First-principles data

At the LAK on r²SCAN geometries level, an In atom (with a share of the trapped electrons; neighbours O at 2.14, 2.15, 2.15 and 2.21 Å; nearest metal In at 2.73 Å; 2.3 Å from the defect) at an O vacancy holding one H (charge -1; as H on metal; the missing O was bonded to 3 In; nearest metals In at 1.7 Å, In at 2.3 Å, In at 2.5 Å, In at 3.0 Å and In at 3.0 Å) in amorphous indium-zinc oxide (2:1 In:Zn) (remark: such values missed their lab check, which had only other elements; a learned potential made the glass; the structure isn't a minimum in HSE06; it may ionize in a larger cell; metals trap two of the electrons, and in HSE06 such forms are almost never as stable as charge +1) shows a quadrupole coupling C_Q of ¹¹⁵In of -248 MHz and a field-gradient asymmetry η of 0.37.
According to r²SCAN with semicore states, an In atom (bonded to 5 O at 2.08 to 2.17 Å) in amorphous indium-gallium oxide (3:1 In:Ga) (defect-free, quenched sample 6) (remark: such values missed their lab check, which had only other elements; a learned potential made the glass) has a quadrupole coupling C_Q of ¹¹⁵In of 274 MHz.
According to r²SCAN, an In atom (neighbours O at 2.11, 2.19, 2.24, 2.39 and 2.45 Å; H at 1.77 Å; nearest metal In at 3.30 Å; 1.77 Å from the defect) at an O vacancy holding two H (charge 0; as two H on metals; the missing O was bonded to 2 In and 1 Zn; nearest metals Zn at 1.9 Å, In at 2.2 Å, In at 2.4 Å, Zn at 3.2 Å and In at 3.4 Å) in amorphous In-Zn oxide (In:Zn = 5:1) (remark: such values missed their lab check, which had only other elements; a learned potential made the glass; the structure isn't a minimum in HSE06) has a quadrupole coupling C_Q of ¹¹⁵In of -397 MHz and a field-gradient asymmetry η of 0.15.
According to r²SCAN, an In atom (bonded to 6 O; 3.11 Å from the defect) at interstitial H (charge -1; as a hydroxyl; nearest metals Ga at 2.5 Å, In at 2.6 Å, In at 2.6 Å, Ga at 2.6 Å and In at 3.1 Å) in amorphous indium gallium zinc oxide with an atomic ratio of In:Ga:Zn = 3:1:1 (remark: such values missed their lab check, which had only other elements; a learned potential made the glass; metals trap two of the electrons, and in HSE06 such forms are almost never as stable as charge +1) has a quadrupole coupling C_Q of ¹¹⁵In of 171 MHz and a field-gradient asymmetry η of 0.27.
According to HSE06 on r²SCAN geometries, an In atom (bonded to 5 O; 3.94 Å from the defect) at interstitial H (charge -1; as H on metal; nearest metals Ga at 1.6 Å, In at 2.0 Å, Ga at 2.7 Å, In at 2.7 Å and Ga at 3.3 Å) in amorphous indium-gallium oxide (1:1 In:Ga) (remark: such values missed their lab check, which had only other elements; a learned potential made the glass; usually not the lowest form at this charge) has a quadrupole coupling C_Q of ¹¹⁵In of -255 MHz.
According to LAK on r²SCAN geometries, an In atom (bonded to 6 O at 2.11 to 2.27 Å) in amorphous indium gallium zinc oxide with an atomic ratio of In:Ga:Zn = 4:1:1 (defect-free, quenched sample 5) (remark: such values missed their lab check, which had only other elements; a learned potential made the glass; the sign means little, as η is near 1) has a quadrupole coupling C_Q of ¹¹⁵In of 128 MHz.
According to LAK on r²SCAN geometries, an In atom (bonded to 5 O; 2.45 Å from the defect) at an O vacancy (charge +2; the missing O was bonded to 2 In and 1 Zn; nearest metals In at 2.4 Å, In at 2.4 Å, Zn at 2.7 Å, Zn at 3.0 Å and Zn at 3.4 Å) in amorphous indium-zinc oxide (1:3 In:Zn) (remark: such values missed their lab check, which had only other elements; a learned potential made the glass; the sign means little, as η is near 1) has a quadrupole coupling C_Q of ¹¹⁵In of 218 MHz.
According to r²SCAN, an In atom (bonded to 5 O; to 6 O without the defect; 2.36 Å from the defect) at an O vacancy (charge +2; the missing O was bonded to 1 In, 2 Ga and 1 Zn; nearest metals In at 2.4 Å, Ga at 2.5 Å, Zn at 2.7 Å, Ga at 2.8 Å and Zn at 3.2 Å) in amorphous indium gallium zinc oxide with an atomic ratio of In:Ga:Zn = 1:4:1 (remark: such values missed their lab check, which had only other elements; a learned potential made the glass; includes a lasting rearrangement of the glass) has a quadrupole coupling C_Q of ¹¹⁵In of -366 MHz and a field-gradient asymmetry η of 0.89.